CdZnO2 (P-4m2), neutral Cd vacancy, under -2.4% of biaxial strain in the (001) plane (on the ordered crystal's own axes), 32-atom cell, from the pure elements
functional: MACE-MPA-0 (machine-learned potential)
formation enthalpy: 3.5 eV

Al₃PAs₂ (Cc, #9), neutral As monovacancy (site 1 of 2), 36-atom cell, from the pure elements
functional: MACE-MPA-0 (machine-learned potential)
formation enthalpy: 3.5 eV

AlInMgO₄ (R3m, #160), neutral In-on-Al antisite, 28-atom cell, from the pure elements
functional: PBE
formation enthalpy: 4.2 eV

tetragonal SrTiO3 (I4/mcm), neutral Sr vacancy, 30-atom cell, from the pure elements
functional: PBE
formation enthalpy: 8.4 eV